Simulation summary

Within r2SCAN+rVV10//rev-vdW-DF2, the reaction Rh(Cp)* + H* → Rh* + CpH* on Rh(111) (remark: this method puts whole depositions too far uphill; the slab's lower magnetic state isn't used) is found to have a ΔE of reaction with adsorbates at infinite separation of 0.74 eV. SiHF* -> SiH* + F* on PtSi(011) with Si termination, in the b < a < c setting was studied in optB88-vdW//rev-vdW-DF2 (remark: not checked against measurements), where its ΔE of reaction with adsorbates at infinite separation equals -0.33 eV.